Calculated properties

CoSi2 (cobalt disilicide) (Fm-3m), free-standing (111) slab, 1.84 nm thick,, 18-atomic-layer slab, Si-terminated on both sides, unrelaxed spacing of 0.77 Å to the subsurface Co layer | r²SCAN | density of states at the Fermi level 0.480 states/(eV atom)
CuAl2 (copper dialuminide) (I4/mcm), freestanding 0.96-nm-diameter nanowire oriented along the [001] direction, 24 atoms per unit cell, composition Al16Cu8 | PBEsol on rescaled r2SCAN geometries (remark: partly reconstructed from the ideal cut) | density of states at the Fermi level 0.307 states/(eV atom)
amorphous solid TiSi, structure obtained by quenching the liquid | LDA on PBEsol geometries (remark: a learned potential made the glass) | density of states at the Fermi level 0.66 states/(eV atom) | energy above the Pnma crystal 0.274 eV/atom
Ni2Al3 (P-3m1), O atoms randomly occupying interstitial sites, defect-to-lattice-site ratio 6.0:100, DFT site search used to set the initial position | r2SCAN on PBEsol geometries (remark: the interstitials may not be on their most stable site; many interstitials left their starting site; not fully relaxed) | density of states at the Fermi level 0.23 states/(eV atom)
Pd2Si (palladium silicide) (P-62m), randomly distributed substitutional Pd on Si sites, 10% of Si sites, equivalent to 3.2 per 100 total lattice sites | r2SCAN on PBEsol geometries (remark: many defects may have changed form on relaxing) | density of states at the Fermi level 0.31 states/(eV atom)
Cu (copper) (Fm-3m), free-standing (111) slab, 3.1 nm thick,, 15 layers of atoms, upper face decorated with ordered hydrogen adatoms at an areal density of 9 nm⁻² | RPBE on rescaled r2SCAN geometries | density of states at the Fermi level (per atom of the conductor) 0.325 states/(eV atom)
amorphous solid W45N30O25, structure obtained by quenching the liquid | r2SCAN on PBEsol geometries (remark: not fully relaxed; a learned potential made the glass) | density of states at the Fermi level 0.33 states/(eV atom)
RhSi (P213), free-standing 1.16 nm diameter [110] nanowire, 54 atoms per repeat, as Rh27Si27 | RPBE on rescaled r2SCAN geometries | density of states at the Fermi level 0.545 states/(eV atom)
Pt2Si (diplatinum silicide) (I4/mmm), randomly distributed Si vacancies, 18% of Si sites, equivalent to 6.1 per 100 total lattice sites | LDA on PBEsol geometries (remark: even the perfect host changes shape in PBEsol, so it may not keep this structure) | density of states at the Fermi level 0.28 states/(eV atom)
W2N (ditungsten nitride) (I41/amd), randomly distributed substitutional Cl on N sites, 9% of N sites, equivalent to 3.1 per 100 total lattice sites | LDA on PBEsol geometries (remark: a cell changed shape, which a film might not allow) | density of states at the Fermi level 0.53 states/(eV atom)
Ta (tantalum) (Im-3m), freestanding 1.73-nm-diameter nanowire oriented along the [111] direction, periodic cell containing 37 atoms | RPBE on rescaled r2SCAN geometries (remark: functionals differ widely on its moments; its moments gain little, and may vanish with more k-points) | density of states at the Fermi level 0.988 states/(eV atom)
MoP (molybdenum phosphide) (P-6m2), free-standing (0001) slab, 1.75 nm thick,, 11 atomic planes, Mo termination on each side, ordered O adsorption on the top surface at 5.5 atoms nm⁻² | PBEsol + non-self-consistent spin-orbit coupling on rescaled r2SCAN geometries | density of states at the Fermi level (per atom of the conductor) 0.472 states/(eV atom)
Au (Fm-3m), free-standing 0.55 nm diameter [110] nanowire, 4 atoms per repeat | r²SCAN | density of states at the Fermi level 0.277 states/(eV atom)
Al3Zr (zirconium trialuminide) (I4/mmm), randomly distributed substitutional Al on Zr sites, D0₂₃-type, 2.9 in every 100 lattice sites, corresponding to 12% of the zirconium sites | r2SCAN on PBEsol geometries | density of states at the Fermi level 0.28 states/(eV atom)
RhAl (rhodium aluminide) (Pm-3m), randomly distributed substitutional Ru on Rh sites, 6% of Rh sites, equivalent to 2.8 per 100 total lattice sites | r2SCAN on PBEsol geometries | density of states at the Fermi level 0.19 states/(eV atom)
Mo3Si (trimolybdenum silicide) (Pm-3n), anti-site disordering, long-range atomic order 0.89, ordered limit 1, random limit 0 | LDA on PBEsol geometries | density of states at the Fermi level 0.52 states/(eV atom) | energy above the perfect crystal 0.072 eV/atom
Os (P63/mmc), free-standing 1 nm diameter [0001] nanowire, 24 atoms per repeat | RPBE on rescaled r2SCAN geometries (remark: functionals differ widely on its moments) | density of states at the Fermi level 1.20 states/(eV atom)
RuSi (ruthenium monosilicide) (Pm-3m), free-standing (110) slab, 0.21 nm thick,, 1 ML thick | RPBE on rescaled r2SCAN geometries | density of states at the Fermi level 0.850 states/(eV atom)
Al4Ca (I4/mmm), anti-site disordering, long-range atomic order 0.75, ordered limit 1, random limit 0 | PBEsol (remark: the lattice partly rebuilt itself on relaxing; a cell changed shape, which a film might not allow) | density of states at the Fermi level 0.38 states/(eV atom) | energy above the perfect crystal 0.077 eV/atom
Mo (Im-3m), randomly placed Si atoms on Mo sites, 12.0 per 100 lattice sites | PBEsol | density of states at the Fermi level 0.57 states/(eV atom)
amorphous solid Ir65Al35, structure obtained by quenching the liquid | PBEsol (remark: a learned potential made the glass) | density of states at the Fermi level 0.65 states/(eV atom)
NiSi (nickel monosilicide) (Pnma), randomly distributed substitutional Si on Ni sites, 6% of Ni sites, equivalent to 3.1 per 100 total lattice sites | LDA on PBEsol geometries (remark: a cell changed shape, which a film might not allow) | density of states at the Fermi level 0.33 states/(eV atom)
HfN (hafnium nitride) (Fm-3m), randomly distributed substitutional Cl on N sites, 24% of N sites, equivalent to 12.0 per 100 total lattice sites | r2SCAN on PBEsol geometries (remark: the lattice partly rebuilt itself on relaxing; a cell changed shape, which a film might not allow; not fully relaxed) | density of states at the Fermi level 0.34 states/(eV atom)
RuAl (Pm-3m), randomly placed interstitial H atoms, 11.8 per 100 lattice sites | LDA on PBEsol geometries | density of states at the Fermi level 0.66 states/(eV atom)
IrAl (Pm-3m), freestanding 0.96-nm-diameter nanowire oriented along the [100] direction, 16 atoms per unit cell, composition Al8Ir8 | PBEsol on rescaled r2SCAN geometries | density of states at the Fermi level 0.422 states/(eV atom)
amorphous solid Ir65B35, structure obtained by quenching the liquid | LDA on PBEsol geometries (remark: a learned potential made the glass) | density of states at the Fermi level 0.64 states/(eV atom)
Ru2Si (Pnma), randomly distributed substitutional Si on Ru sites, 9% of Ru sites, equivalent to 6.2 per 100 total lattice sites | r2SCAN on PBEsol geometries | density of states at the Fermi level 0.60 states/(eV atom)
Al3Nb (niobium trialuminide) (I4/mmm), O atoms randomly occupying interstitial sites, D0_22 phase, defect concentration 12.0 per 100 lattice sites | LDA on PBEsol geometries | density of states at the Fermi level 0.16 states/(eV atom)
NbAs (niobium arsenide) (I41md), freestanding 1.02-nm-diameter nanowire oriented along the [100] direction, 16 atoms per unit cell, composition Nb8As8 | RPBE on rescaled r2SCAN geometries (remark: partly reconstructed from the ideal cut) | density of states at the Fermi level 0.503 states/(eV atom)
TiSi2 (titanium disilicide) (Cmcm), free-standing (010) slab, 0.9 nm thick,, 6-atomic-layer slab, Si-terminated on both sides, unrelaxed spacing of 1.99 Å to the subsurface Ti layer | PBEsol on rescaled r2SCAN geometries | density of states at the Fermi level 0.693 states/(eV atom)
CoSi (P213), free-standing 2.41 nm thick (100) film, 44 atomic layers, both faces Co/Si-terminated and cut 0.87 Å above the next Co/Si layer | PBEsol on rescaled r2SCAN geometries (remark: functionals differ widely on its moments) | density of states at the Fermi level 0.379 states/(eV atom)
TiN (titanium nitride) (Fm-3m), free-standing (100) slab, 0.64 nm thick,, 3-atomic-layer-thick film | r²SCAN | density of states at the Fermi level 0.374 states/(eV atom)